Simulation summary

We ran PBEsol on r2SCAN+rVV10 geometries on a periodic stack of TiO2 and SiO2 (100) layers sharing one rutile lattice (alternating 3 and 3 cation planes, zero stress, space group P2/m, ideal rutile axes) (remark: this method missed its lab check) and found that its a-axis high-frequency permittivity ε_∞ is 5.08, its optical dielectric constant along the b axis is 5.28 and its optical-frequency dielectric constant for E ∥ c is 6.56. We ran DFT-PBEsol on a perovskite-type SrTiO3/LaAlO3 superlattice with (110) interfaces (2 cation planes alternating with 2, at zero stress, P2/m space group, pseudo-cubic axes ordered a ≤ b) (remark: the same calculation in PBEsol on the r2SCAN+rVV10 structure missed its lab check) and found that its a-axis high-frequency permittivity ε_∞ is 5.37, its optical dielectric constant along the b axis is 5.38 and its optical-frequency dielectric constant for E ∥ c is 5.43. When (La, Al) co-substituted perovskite CaTiO3 (2 La on Ca sites and 2 Al on Ti sites per 8 formula units) (P1, one SQS, σ_ij = 0, pseudocubic frame with a ≤ b ≤ c) is calculated with DFT (LDA) (remark: the same calculation in PBEsol on the r2SCAN+rVV10 structure missed its lab check), the a-axis high-frequency permittivity ε_∞ is 5.66, the optical dielectric constant along the b axis is 5.66 and the optical-frequency dielectric constant for E ∥ c is 5.78. When the perovskite modification of LaScO3 (epitaxial (110) film, 0% in-plane biaxial strain, P-1 symmetry, axes a_pc ≤ b_pc) is calculated with PBEsol on r2SCAN+rVV10 geometries (remark: this method missed its lab check), the a-axis high-frequency permittivity ε_∞ is 4.99, the optical dielectric constant along the b axis is 5.14 and the optical-frequency dielectric constant for E ∥ c is 5.14. We ran PBEsol on r2SCAN+rVV10 geometries on rutile TiO2 with 2 Al for Ti and 1 O vacancy in 16 formula units (lowest arrangement found, (001) film at -2% biaxial strain, space group Fmm2, the ideal rutile cell's axes a ≤ b) (remark: this method missed its lab check; the rutile cell can't hold a distortion that may lower it) and found that its a-axis high-frequency permittivity ε_∞ is 6.38, its optical dielectric constant along the b axis is 6.38 and its optical-frequency dielectric constant for E ∥ c is 7.66. We ran PBEsol on r2SCAN+rVV10 geometries on Ge-doped CaTiO3 perovskite (1 Ge replacing Ti per 8 f.u.) (P-1, stress-free, axes a_pc ≤ b_pc ≤ c_pc) (remark: this method missed its lab check) and found that its a-axis high-frequency permittivity ε_∞ is 6.00, its optical dielectric constant along the b axis is 6.03 and its optical-frequency dielectric constant for E ∥ c is 6.03. We ran PBEsol on r2SCAN+rVV10 geometries on perovskite SrHfO3 with 6 Ba for Sr in 8 formula units (one quasi-random cell, stress-free, space group P2/m, pseudocubic axes a ≤ b ≤ c) (remark: this method missed its lab check; its symmetry isn't settled) and found that its a-axis high-frequency permittivity ε_∞ is 4.65, its optical dielectric constant along the b axis is 4.65 and its optical-frequency dielectric constant for E ∥ c is 4.69. When (Gd + F)-doped rutile TiO2 (8-f.u. cell, 1 Ti replaced with Gd, 1 O replaced with F) (minimum-energy configuration among those examined, no residual stress, sp. gr. P1, rutile parent-cell axes (a ≤ b)) is calculated with DFT-PBEsol (remark: the same calculation in PBEsol on the r2SCAN+rVV10 structure missed its lab check), the a-axis high-frequency permittivity ε_∞ is 5.60, the optical dielectric constant along the b axis is 5.57 and the optical-frequency dielectric constant for E ∥ c is 6.44. When Ba-doped SrZrO3 perovskite (6 Ba replacing Sr per 8 f.u.) (stress-free crystal modeled by one SQS with P21/m symmetry, pseudocubic lattice constants a ≤ b ≤ c) is calculated with PBEsol on r2SCAN+rVV10 geometries (remark: this method missed its lab check; its symmetry isn't settled), the a-axis high-frequency permittivity ε_∞ is 4.86, the optical dielectric constant along the b axis is 4.86 and the optical-frequency dielectric constant for E ∥ c is 4.93. We ran DFT-PBEsol on Ruddlesden-Popper Sr2TiO4 with 1 La and 1 Na substituting for Sr per 4 formula units (lowest arrangement found, stress-free, space group Cm, the ideal Ruddlesden-Popper cell's axes a ≤ b) (remark: the same calculation in PBEsol on the r2SCAN+rVV10 structure missed its lab check) and found that its a-axis high-frequency permittivity ε_∞ is 5.12, its optical dielectric constant along the b axis is 5.12 and its optical-frequency dielectric constant for E ∥ c is 4.74. When (Al + Ta)-doped rutile TiO2 (8-f.u. cell, Ti sites substituted with 1 Al and 1 Ta) (most stable configuration found, (101)-oriented film pseudomorphic on SnO2, P1 symmetry, axes of the ideal rutile cell) is calculated with DFT-PBEsol (remark: the same calculation in PBEsol on the r2SCAN+rVV10 structure missed its lab check; for one orientation of the dopants), the a-axis high-frequency permittivity ε_∞ is 5.67, the optical dielectric constant along the b axis is 5.62 and the optical-frequency dielectric constant for E ∥ c is 7.11. We ran DFT-PBEsol on Hf-doped SrTiO3 perovskite (1 Hf replacing Ti per 4 f.u.) (coherent epitaxial (001) film on SrVO3 substrate, space group P4, axes a_pc ≤ b_pc) (remark: the same calculation in PBEsol on the r2SCAN+rVV10 structure missed its lab check; for one orientation of the dopants) and found that its a-axis high-frequency permittivity ε_∞ is 5.67, its optical dielectric constant along the b axis is 5.67 and its optical-frequency dielectric constant for E ∥ c is 5.28. When oxygen-deficient Zn-doped rutile TiO2 (1 Ti-site Zn and 1 O vacancy in 16 f.u.) (lowest-energy config. found, stress = 0, SG Cm, ideal rutile axes, a ≤ b) is calculated with DFT-PBEsol (remark: the same calculation in PBEsol on the r2SCAN+rVV10 structure missed its lab check), the a-axis high-frequency permittivity ε_∞ is 6.71, the optical dielectric constant along the b axis is 6.71 and the optical-frequency dielectric constant for E ∥ c is 7.92. We ran DFT (LDA) on a (110) superlattice of rutile TiO2 and ZrO2 (2 and 2 cation planes in turn, stress-free, space group P-1, the ideal rutile cell's axes a ≤ b) (remark: the same calculation in PBEsol on the r2SCAN+rVV10 structure missed its lab check) and found that its a-axis high-frequency permittivity ε_∞ is 5.60, its optical dielectric constant along the b axis is 5.58 and its optical-frequency dielectric constant for E ∥ c is 6.48. When a perovskite-type SrTiO3/SrSnO3 superlattice with (111) interfaces (2 and 2 cation planes in turn, stress-free, space group Pc, pseudocubic axes a ≤ b ≤ c) is calculated with DFT-PBEsol (remark: the same calculation in PBEsol on the r2SCAN+rVV10 structure missed its lab check), the a-axis high-frequency permittivity ε_∞ is 5.10, the optical dielectric constant along the b axis is 5.13 and the optical-frequency dielectric constant for E ∥ c is 5.13. When a (100) superlattice of rutile TiO2 and SiO2 (3 and 1 cation planes in turn, stress-free, space group P2/m, the ideal rutile cell's axes) is calculated with DFT-PBEsol (remark: the same calculation in PBEsol on the r2SCAN+rVV10 structure missed its lab check), the a-axis high-frequency permittivity ε_∞ is 6.10, the optical dielectric constant along the b axis is 6.12 and the optical-frequency dielectric constant for E ∥ c is 7.77. When La/Sc co-substituted Sr2TiO4 (Ruddlesden-Popper phase, 1 La replacing Sr and 1 Sc replacing Ti in 4 f.u.) (lowest arrangement found, stress-free, space group P1, the ideal Ruddlesden-Popper cell's axes a ≤ b) is calculated with DFT (LDA) (remark: the same calculation in PBEsol on the r2SCAN+rVV10 structure missed its lab check), the a-axis high-frequency permittivity ε_∞ is 4.95, the optical dielectric constant along the b axis is 4.97 and the optical-frequency dielectric constant for E ∥ c is 4.76. We ran DFT-PBEsol on SrTiO3 perovskite with 2 Ta on Ti sites and 1 strontium vacancy per 4 f.u. (stress-free C2 cell, most stable ordering found, pseudocubic frame with a ≤ b ≤ c) (remark: the same calculation in PBEsol on the r2SCAN+rVV10 structure missed its lab check) and found that its a-axis high-frequency permittivity ε_∞ is 5.81, its optical dielectric constant along the b axis is 5.82 and its optical-frequency dielectric constant for E ∥ c is 5.78. We ran DFT (LDA) on anatase-phase TiO2 in which 2 Sc and 1 W replace Ti atoms in a cell of 16 formula units (most stable ordering identified (P-4m2), optimized at zero stress, undistorted anatase axes labeled so that a ≤ b) (remark: the same calculation in PBEsol on the r2SCAN+rVV10 structure missed its lab check; functionals give different space groups) and found that its a-axis high-frequency permittivity ε_∞ is 6.47, its optical dielectric constant along the b axis is 6.47 and its optical-frequency dielectric constant for E ∥ c is 5.87. When rutile TiO2 with 1 Ga for Ti and 1 Sb for Ti in 8 formula units (lowest arrangement found, stress-free, space group Imm2, the ideal rutile cell's axes a ≤ b) is calculated with DFT (LDA) (remark: the same calculation in PBEsol on the r2SCAN+rVV10 structure missed its lab check), the a-axis high-frequency permittivity ε_∞ is 6.34, the optical dielectric constant along the b axis is 6.34 and the optical-frequency dielectric constant for E ∥ c is 7.41. When rutile TiO2 with 1 Ba for Ti and 2 Ta for Ti in 16 formula units (lowest arrangement found, stress-free, space group P1, the ideal rutile cell's axes a ≤ b) is calculated with DFT-PBEsol (remark: the same calculation in PBEsol on the r2SCAN+rVV10 structure missed its lab check; the rutile cell is partly reconstructed; the rutile cell can't hold a distortion that may lower it), the a-axis high-frequency permittivity ε_∞ is 6.40, the optical dielectric constant along the b axis is 6.44 and the optical-frequency dielectric constant for E ∥ c is 7.43. We ran DFT-PBEsol on rutile TiO2 with 4 Al for Ti and 4 Ta for Ti in 8 formula units (lowest arrangement found, stress-free, space group P-421m, the ideal rutile cell's axes a ≤ b) (remark: the same calculation in PBEsol on the r2SCAN+rVV10 structure missed its lab check) and found that its a-axis high-frequency permittivity ε_∞ is 4.67, its optical dielectric constant along the b axis is 4.67 and its optical-frequency dielectric constant for E ∥ c is 4.88. We ran DFT-PBEsol on perovskite PrAlO3 (stress-free, space group R-3c, pseudocubic axes a ≤ b ≤ c) (remark: the same calculation in PBEsol on the r2SCAN+rVV10 structure missed its lab check) and found that its a-axis high-frequency permittivity ε_∞ is 4.65, its optical dielectric constant along the b axis is 4.66 and its optical-frequency dielectric constant for E ∥ c is 4.66. When rutile TiO2 with 1 Sc for Ti and 1 interstitial H in 8 formula units (lowest arrangement found, stress-free, space group P1, the ideal rutile cell's axes a ≤ b) is calculated with DFT (LDA) (remark: the same calculation in PBEsol on the r2SCAN+rVV10 structure missed its lab check), the a-axis high-frequency permittivity ε_∞ is 6.66, the optical dielectric constant along the b axis is 6.74 and the optical-frequency dielectric constant for E ∥ c is 7.60.